First-principles data

Calculations on the gas-phase reaction e + RhF3 → RhF2 + F⁺ + 2e with B2GP-PLYP-D3(BJ)//ωB97X-D3(BJ) (remark: not checked against measurements) yield a thermochemical onset at 0 K of 19.83 eV.

Calculations on the reaction CoH* + H* → Co* + H2* on Co/Si-terminated CoSi(100) with optB88-vdW//rev-vdW-DF2 (remark: this method puts whole depositions too far uphill) yield an energy change of the surface reaction, each species adsorbed on its own of 0.22 eV.